Crystal; Theory; d_TS(Al-F), breaking bond [angstrom]; Transition-state imaginary-mode wavenumber with immobile slab atoms, sign dropped [1/cm]; Bader charge on the adsorbate in the transition state (net) [e]; Zero-point energy correction to the forward activation energy [eV]
Al(CH₃)F(ads) → Al(CH₃)(ads) + F(ads) on the Ru(0001) surface; rev-vdW-DF2; 2.69; 138; 0.45; -0.01
AlF* → Al* + F* on NiAl(110) (Al/Ni termination); rev-vdW-DF2; 2.58; 95; -0.11; -0.03
AlClF* -> AlCl* + F* on γ-TiAl(110) with Al termination; rev-vdW-DF2; 3.37; 100; -1.26; -0.02
the reaction AlClF* → AlCl* + F* on Al/Co-terminated CoAl(110); rev-vdW-DF2; 2.69; 136; -0.06; -0.02